{"compound": "iron diarsenide (FeAs₂)", "space_group": "Pnnm", "method": "GGA-PBEsol", "Hill-averaged shear modulus GH [GPa]": 123.1, "Hill Young's modulus EH [GPa]": 293.9, "Poisson's ratio from the Hill-averaged bulk and shear moduli": 0.194, "polycrystalline longitudinal elastic wave velocity vl [km/s]": 6.468, "speed of sound (shear waves, polycrystal) [km/s]": 3.987}
{"compound": "Al₂B₂MgO₇", "space_group": "R32", "method": "GGA-PBEsol", "Hill-averaged shear modulus GH [GPa]": 41.04, "Hill Young's modulus EH [GPa]": 109.9, "c11 [GPa]": 226.9, "c12 [GPa]": 76.12, "c13 [GPa]": 53.84}
{"compound": "N₃ScW", "space_group": "P2₁/m", "method": "PET-OMAD-S (machine-learned potential)", "Hill-averaged shear modulus GH [GPa]": 56.74, "Hill Young's modulus EH [GPa]": 149.2, "Poisson's ratio from the Hill-averaged bulk and shear moduli": 0.314, "polycrystalline longitudinal elastic wave velocity vl [km/s]": 5.663, "speed of sound (shear waves, polycrystal) [km/s]": 2.947, "θD from the mean sound velocity [K]": 409.6}
{"compound": "BaMgIn3", "space_group": "I4mm", "method": "PET-OMAD-S (machine-learned potential)", "Hill-averaged shear modulus GH [GPa]": 18.22, "Hill Young's modulus EH [GPa]": 46.51, "c11 [GPa]": 52.30, "c12 [GPa]": 21.53, "c13 [GPa]": 25.41, "c33 [GPa]": 65.70}
{"compound": "BiCu₂Sn₄", "space_group": "R3̄m", "method": "SevenNet-0 (machine-learned potential)", "Hill-averaged shear modulus GH [GPa]": 10.17, "Hill Young's modulus EH [GPa]": 28.60, "c11 [GPa]": 61.57, "c12 [GPa]": 39.41, "c13 [GPa]": 48.45, "c33 [GPa]": 63.48}
{"compound": "Al₃Ca₃Ge₂Pd", "space_group": "P6̄2m", "method": "MACE-MPA-0 (machine-learned potential)", "Hill-averaged shear modulus GH [GPa]": 40.77, "Hill Young's modulus EH [GPa]": 100.8, "c11 [GPa]": 104.0, "c12 [GPa]": 40.22, "c13 [GPa]": 39.90, "c33 [GPa]": 128.4}
{"compound": "AlCoIrNi", "space_group": "Pmmm", "method": "SevenNet-0 (machine-learned potential)", "remark": "doubtful: it relaxed to a cell whose proportions differ from the given one's by over 8%", "Hill-averaged shear modulus GH [GPa]": 54.63, "Hill Young's modulus EH [GPa]": 147.6, "Poisson's ratio from the Hill-averaged bulk and shear moduli": 0.351, "polycrystalline longitudinal elastic wave velocity vl [km/s]": 4.606, "speed of sound (shear waves, polycrystal) [km/s]": 2.207, "θD from the mean sound velocity [K]": 318.6}
{"compound": "NbCu2Ag", "space_group": "P4/mmm", "method": "PET-OMAD-S (machine-learned potential)", "Hill-averaged shear modulus GH [GPa]": 44.16, "Hill Young's modulus EH [GPa]": 119.8, "c11 [GPa]": 199.1, "c12 [GPa]": 106.3, "c13 [GPa]": 121.1, "c33 [GPa]": 163.7}
{"compound": "Cu₂LaO₄Y", "space_group": "P6̄m2", "system": "2 + 2 superlattice", "method": "GGA-PBEsol", "Hill-averaged shear modulus GH [GPa]": 28.16, "Hill Young's modulus EH [GPa]": 78.24, "Poisson's ratio from the Hill-averaged bulk and shear moduli": 0.389}
{"compound": "SrCaCdI6", "space_group": "P312", "method": "rVV10", "Hill-averaged shear modulus GH [GPa]": 7.15, "Hill Young's modulus EH [GPa]": 18.69, "maximum zone-centre vibrational frequency of the computational cell [1/cm]": 176.0, "alloy formation enthalpy from the P3̄1m parent compounds Ca₂CdI₆ and Sr₂CdI₆ [meV atom⁻¹]": 1.329, "Poisson's ratio from the Hill-averaged bulk and shear moduli": 0.306}
{"compound": "InLuZn", "space_group": "P-62m", "method": "r²SCAN", "Hill-averaged shear modulus GH [GPa]": 52.58, "Hill Young's modulus EH [GPa]": 128.9, "c11 [GPa]": 149.4, "c12 [GPa]": 39.48, "c13 [GPa]": 52.62, "c33 [GPa]": 118.3}
{"compound": "Se₂SnZn", "space_group": "R3m", "method": "PET-OMat-S+D3(BJ) (machine-learned potential)", "Hill-averaged shear modulus GH [GPa]": 15.17, "Hill Young's modulus EH [GPa]": 38.46, "c11 [GPa]": 66.60, "c12 [GPa]": 24.48, "c13 [GPa]": 10.22, "c33 [GPa]": 38.81}
{"compound": "Ag₂Au₃", "space_group": "C2/m", "method": "SevenNet-l3i5 (machine-learned potential)", "Hill-averaged shear modulus GH [GPa]": 17.63, "Hill Young's modulus EH [GPa]": 50.36, "Poisson's ratio from the Hill-averaged bulk and shear moduli": 0.428, "polycrystalline longitudinal elastic wave velocity vl [km/s]": 3.080, "speed of sound (shear waves, polycrystal) [km/s]": 1.091, "θD from the mean sound velocity [K]": 140.6}